Crystal; Symmetry; System; Functional; Remark; Result
Ca in place of Pb at the 180° domain wall on (100) in tetragonal PbTiO3; -; with a and b clamped to SrTiO3, charge 0, defect at (0, 0, 0) of the non-polar parent's cell, one defect per 65 Å² of wall; r2SCAN+rVV10; not checked against measurements; "defect binding energy at the domain wall, where positive values favour binding -0.002 eV; abs(ΔE) between the two domains 0.001 eV"
Cl at the Σ11 (113)[1-10] symmetric tilt grain boundary of fcc Ir; -; area per solute atom of 0.86 nm²; r²SCAN; not checked against measurements; E_seg^FS (substitutional site in bulk Ir → as-cleaved surface site, negative = bound) -6.47 eV
the gas-phase dissociative electron attachment e⁻ + HfCl4(NHMe2) → HfCl3(NHMe2) + Cl⁻; -; -; PBE0-D3(BJ)//ωB97X-D3(BJ); not checked against measurements; thermochemical threshold at 0 K 1.54 eV
Si(100) (2×1) reconstructed surface with every dimer atom capped by one H; -; reaction Si-H* + HfI4 → Si-HfI3* + HI, 1.18 nm² surface unit cell, gas-phase pressure of 10 Pa; transition-state theory on ωB97M-V//r2SCAN+rVV10; "r2SCAN+rVV10 missed its lab check on sticking probabilities; with estimated vibrations"; "base-10 logarithm of the per-site net rate in s⁻¹ at 150 °C, assuming no competing reactions -15.3; base-10 logarithm of the per-site net rate in s⁻¹ at 250 °C, assuming no competing reactions -12.7; base-10 logarithm of the per-site net rate in s⁻¹ at 350 °C, assuming no competing reactions -10.9; base-10 logarithm of the per-site net rate in s⁻¹ at 450 °C, assuming no competing reactions -9.6"
amorphous InGaZnO_x (In/Ga/Zn molar ratio 5/1/6); -; "O atom (bonded to 2 In and 1 Zn; 2.36 Å from the defect) at an O vacancy (charge 0; the missing O was bonded to 3 In; nearest metals In at 1.3 Å, In at 2.2 Å, In at 3.0 Å, Zn at 3.3 Å and In at 3.3 Å)"; HSE06 on r2SCAN geometries; "such values missed their lab check; a learned potential made the glass; includes a lasting rearrangement of the glass"; ¹⁷O QCC (C_Q) 5.30 MHz
indium gallium zinc oxide; P2/m, no. 10; nitrogen–aluminum defect pair (N_O–Al_Zn), Ga and Zn ordered in rows, charge +1, spin 1/2, on the O site with 2 Ga and 2 Zn at a mean 2.03 Å, about Cs symmetry, nucleus: In with 6 O at 2.15 to 2.23 Å, 3.19 Å from the atom with the most spin; DD-PBE0 on HSE06 geometries; -; "quadrupolar coupling constant CQ of ¹¹⁵In 129 MHz; Voronoi spin population of the atom -0.002 electrons"
amorphous InGaZnO_x (In/Ga/Zn molar ratio 1/2/1); -; "Ga atom (bonded to 5 O; 3.74 Å from the defect) at an O vacancy holding one H (charge +1; as H on metal; the missing O was bonded to 1 In, 2 Ga and 1 Zn; nearest metals Ga at 1.8 Å, In at 2.0 Å, Ga at 2.5 Å, Zn at 2.6 Å and Ga at 3.7 Å)"; HSE06 on r2SCAN geometries; "such values missed their lab check; a learned potential made the glass"; C_Q(⁷¹Ga) -13.9 MHz
gas-phase ion-pair formation e⁻ + MoCl(NCMe) → Mo(NCMe)⁺ (rearranged) + Cl⁻ + e⁻; -; NCMe: acetonitrile; r2SCAN-D4//ωB97X-D3(BJ); "not checked against measurements; a ground state's spin is unsure"; thermochemical threshold at 0 K 6.75 eV